[vdW-DF2] V4CuAgGa2 in Pm: D(E) averaged from about 0.4 eV below to about 0.4 eV above EF = 0.868 states/eV per atom, alloy formation enthalpy from the P21/m parent compounds V₂CuGa and V₂AgGa = 13.61 meV/atom
[PBEsol] CrNi₃Mo₄B₄ in Aem2, no. 39: D(E) averaged from about 0.4 eV below to about 0.4 eV above EF = 0.685 states/eV per atom, alloy formation enthalpy from the P4/nbm parent compounds CrMoB and NiMoB = 11.24 meV/atom
[vdW-DF-C09] L10 NiFe: D(E) averaged from about 0.4 eV below to about 0.4 eV above EF = 0.817 states/eV per atom, spin polarisation in the vicinity of the Fermi level = -23.81 %, maximum local spin moment = 2.581 μ_B; vs lab value: Fe0.5Ni0.5 (alloy, Fm-3m): ordered moment 2.6 μB (for Fe, neutron diffraction and magnetometry)
[r²SCAN+rVV10] MoFeRh₁₄ in P4/mmm, no. 123, point defect Pd_Rh (site 2 of 5), substituted fraction x = 1/28: D(E) averaged from about 0.4 eV below to about 0.4 eV above EF = 1.066 states/eV per atom, spin polarisation in the vicinity of the Fermi level = 1.23 %, M_tot per cell = 7.238 μ_B, maximum local spin moment = 3.412 μ_B
[vdW-DF3-opt2] Ta₄SiSe₈ in F4̄3m, no. 216, point defect Bi_Si, substituted fraction x = 1/4: D(E) averaged from about 0.4 eV below to about 0.4 eV above EF = 0.552 states/eV per atom
[PBEsol] FeCo₂S₄ in I4₁/amd, no. 141, point defect Cu_Fe, substituted fraction x = 1/4: D(E) averaged from about 0.4 eV below to about 0.4 eV above EF = 0.622 states/eV per atom
[WC] Ag₅Te₂Se in C2/c, no. 15: D(E) averaged from about 0.4 eV below to about 0.4 eV above EF = 0.369 states/eV per atom
[r2SCAN] D019 Fe₃Ga, point defect Au_Ga, substituted fraction x = 1/6: D(E) averaged from about 0.4 eV below to about 0.4 eV above EF = 0.658 states/eV per atom, spin polarisation in the vicinity of the Fermi level = -49.85 %, M_tot per cell = 46.51 μ_B, maximum local spin moment = 2.773 μ_B